Simulation summary

Within transition-state theory on optB88-vdW//r2SCAN+rVV10, the reaction O-H* + Hf(OtBu)4 → O-Hf(OtBu)3* + tBuOH (Hf(OtBu)4 = tetrakis(tert-butoxo)hafnium) at a full inhibitor layer of acetic acid (bound by AcOH + OH* → C2H3O2* + H2O; 3.4 per nm²) on amorphous SiO2 with 4.1 OH per nm² (1.45 nm² cell, gas at 10 Pa) (remark: not checked against measurements; an unconfirmed saddle; one patch of a glass that a learned potential made; the slab has a lower form; with estimated vibrations) is found to have an Arrhenius activation energy of the surface reaction starting from the adsorbed state at 250 °C of 0.71 eV, a lg(k/s⁻¹) for the reaction starting from the adsorbed state, 250 °C of 6.2 and a decadic logarithm of the reaction probability per incident molecule at 250 °C of -2.3.
The reaction NH2* + Hthd → thd* + NH3 (Hthd = 2,2,6,6-tetramethyl-3,5-heptanedione (enol)) on amorphous Si₃N₄ with 4.3×10¹⁴ cm⁻² NH₂ and 4.3×10¹⁴ cm⁻² NH (2.33 nm² supercell, gas pressure 10 Pa) was studied in transition-state theory on HSE06-D3(BJ)//r2SCAN+rVV10 (remark: r2SCAN+rVV10 missed its lab check on sticking probabilities; a higher saddle may lie on the way; an upper limit; its edge-sharing tetrahedra may be unusually reactive; one patch of a glass that a learned potential made; the slab has a lower form), where its Arrhenius activation energy of the surface reaction starting from the adsorbed state at 250 °C equals 1.01 eV, its lg(k/s⁻¹) for the reaction starting from the adsorbed state, 250 °C equals 2.0 and its decadic logarithm of the reaction probability per incident molecule at 250 °C equals -8.7.